rhombohedral gallium telluride in R-3m; r2SCAN+rVV10 and r2SCAN; strongest infrared line: 180 cm-1; strongest infrared line's intensity: 204 km/mol; total infrared intensity: 216 km/mol; highest polar longitudinal frequency: 204 cm-1
Zn2TeSe in I-42d; r2SCAN+rVV10 and r2SCAN; strongest infrared line: 197 cm-1; strongest infrared line's intensity: 212 km/mol; total infrared intensity: 637 km/mol; highest polar longitudinal frequency: 235 cm-1
monoclinic LiYSiO4 in P21/c; DFT-r2SCAN; strongest infrared line: 905 cm-1; strongest infrared line's intensity: 788 km/mol; total infrared intensity: 4731 km/mol; highest polar longitudinal frequency: 1036 cm-1
hexagonal lanthanum chloride; r2SCAN+rVV10 and r2SCAN; strongest infrared line: 165 cm-1; strongest infrared line's intensity: 458 km/mol; total infrared intensity: 836 km/mol; highest polar longitudinal frequency: 255 cm-1
monoclinic MnSnS4 in P2/m; r2SCAN+rVV10 and HSE06; strongest infrared line: 246 cm-1; strongest infrared line's intensity: 1107 km/mol; total infrared intensity: 2599 km/mol; highest polar longitudinal frequency: 365 cm-1
tetragonal Cu2InAlS4 in I-4; DFT-r2SCAN; strongest infrared line: 425 cm-1; strongest infrared line's intensity: 834 km/mol; total infrared intensity: 2240 km/mol; highest polar longitudinal frequency: 450 cm-1
tetragonal Ca2Mg2As2O in I4/mmm; DFT-r2SCAN; strongest infrared line: 183 cm-1; strongest infrared line's intensity: 1261 km/mol; total infrared intensity: 4508 km/mol; highest polar longitudinal frequency: 468 cm-1
tetragonal BaLa2Se4 in I-42d; r2SCAN+rVV10 and r2SCAN; strongest infrared line: 152 cm-1; strongest infrared line's intensity: 422 km/mol; total infrared intensity: 1983 km/mol; highest polar longitudinal frequency: 210 cm-1
MgGeN2 in I-42d; DFT-r2SCAN; strongest infrared line: 604 cm-1; strongest infrared line's intensity: 1658 km/mol; total infrared intensity: 3605 km/mol; highest polar longitudinal frequency: 818 cm-1
KNaTiO3 in C2/c; DFT-r2SCAN; strongest infrared line: 359 cm-1; strongest infrared line's intensity: 1157 km/mol; total infrared intensity: 3818 km/mol; highest polar longitudinal frequency: 866 cm-1
orthorhombic strontium hydroxide iodide in Pnma; DFT-r2SCAN; strongest infrared line: 551 cm-1; strongest infrared line's intensity: 366 km/mol; total infrared intensity: 1296 km/mol; highest polar longitudinal frequency: 3773 cm-1
Ni2VO3(PO4) in Cm; r2SCAN+U and HSE06; strongest infrared line: 810 cm-1; strongest infrared line's intensity: 1837 km/mol; total infrared intensity: 10994 km/mol; highest polar longitudinal frequency: 1189 cm-1
CaGd2O4 in Pnma; r2SCAN and HSE06; strongest infrared line: 224 cm-1; strongest infrared line's intensity: 1176 km/mol; total infrared intensity: 5888 km/mol; highest polar longitudinal frequency: 631 cm-1
Eu(SCN)2 in C2/c; r2SCAN and HSE06; strongest infrared line: 2074 cm-1; strongest infrared line's intensity: 1486 km/mol; total infrared intensity: 2892 km/mol; highest polar longitudinal frequency: 2107 cm-1
monoclinic Mg2BN2Br in C2/c; DFT-r2SCAN; strongest infrared line: 1750 cm-1; strongest infrared line's intensity: 2013 km/mol; total infrared intensity: 4300 km/mol; highest polar longitudinal frequency: 1832 cm-1
half-Heusler TiCoAs in F-43m; DFT-r2SCAN; strongest infrared line: 289 cm-1; strongest infrared line's intensity: 1927 km/mol; total infrared intensity: 2177 km/mol; highest polar longitudinal frequency: 361 cm-1
AgTi2(PO4)3 in R-3c; DFT-r2SCAN; strongest infrared line: 984 cm-1; strongest infrared line's intensity: 9571 km/mol; total infrared intensity: 29437 km/mol; highest polar longitudinal frequency: 1242 cm-1
hexagonal InGa3Se4 in P63mc; r2SCAN+rVV10 and r2SCAN; strongest infrared line: 208 cm-1; strongest infrared line's intensity: 461 km/mol; total infrared intensity: 1116 km/mol; highest polar longitudinal frequency: 303 cm-1
tetragonal manganese borohydride in P-4n2; r2SCAN and HSE06; strongest infrared line: 2373 cm-1; strongest infrared line's intensity: 951 km/mol; total infrared intensity: 3549 km/mol; highest polar longitudinal frequency: 2421 cm-1
trigonal Na2PdC2 in P-3m1; DFT-r2SCAN; strongest infrared line: 324 cm-1; strongest infrared line's intensity: 288 km/mol; total infrared intensity: 643 km/mol; highest polar longitudinal frequency: 525 cm-1
monoclinic lanthanum pentaborate in P21/c; DFT-r2SCAN; strongest infrared line: 963 cm-1; strongest infrared line's intensity: 2011 km/mol; total infrared intensity: 14601 km/mol; highest polar longitudinal frequency: 1488 cm-1
tetragonal cuprous oxide in I41/amd; DFT-r2SCAN; strongest infrared line: 645 cm-1; strongest infrared line's intensity: 465 km/mol; total infrared intensity: 782 km/mol; highest polar longitudinal frequency: 662 cm-1
orthorhombic HgCd2S3 in Cmc21; r2SCAN+rVV10 and r2SCAN; strongest infrared line: 209 cm-1; strongest infrared line's intensity: 596 km/mol; total infrared intensity: 1834 km/mol; highest polar longitudinal frequency: 301 cm-1
orthorhombic FeAs2O in Pmc21; r2SCAN+rVV10 and PBEsol+U; strongest infrared line: 504 cm-1; strongest infrared line's intensity: 901 km/mol; total infrared intensity: 1822 km/mol; highest polar longitudinal frequency: 562 cm-1
monoclinic MnCrF4 in P21/c; r2SCAN+U and HSE06; strongest infrared line: 398 cm-1; strongest infrared line's intensity: 262 km/mol; total infrared intensity: 1512 km/mol; highest polar longitudinal frequency: 589 cm-1
cubic CsSnBr3 in Pm-3m; r2SCAN+rVV10 and r2SCAN; strongest infrared line: 58 cm-1; strongest infrared line's intensity: 1397 km/mol; total infrared intensity: 1798 km/mol; highest polar longitudinal frequency: 162 cm-1
tetragonal Zr2Ni2InSb in I-42d; DFT-r2SCAN; strongest infrared line: 222 cm-1; strongest infrared line's intensity: 672 km/mol; total infrared intensity: 1905 km/mol; highest polar longitudinal frequency: 253 cm-1
orthorhombic SrCuScS3 in Cmcm; DFT-r2SCAN; strongest infrared line: 198 cm-1; strongest infrared line's intensity: 1045 km/mol; total infrared intensity: 2907 km/mol; highest polar longitudinal frequency: 345 cm-1
hexagonal cuprous chromite in P63/mmc; r2SCAN+U and HSE06; strongest infrared line: 506 cm-1; strongest infrared line's intensity: 1603 km/mol; total infrared intensity: 2096 km/mol; highest polar longitudinal frequency: 772 cm-1
monoclinic NaNd2RuO6 in P21/c; r2SCAN and HSE06; strongest infrared line: 399 cm-1; strongest infrared line's intensity: 1345 km/mol; total infrared intensity: 9247 km/mol; highest polar longitudinal frequency: 694 cm-1
monoclinic rubidium ozonide in P21/c; r2SCAN and HSE06; strongest infrared line: 874 cm-1; strongest infrared line's intensity: 437 km/mol; total infrared intensity: 722 km/mol; highest polar longitudinal frequency: 1085 cm-1
perovskite RbMnF3 in Pm-3m; r2SCAN+U and HSE06; strongest infrared line: 380 cm-1; strongest infrared line's intensity: 531 km/mol; total infrared intensity: 1086 km/mol; highest polar longitudinal frequency: 466 cm-1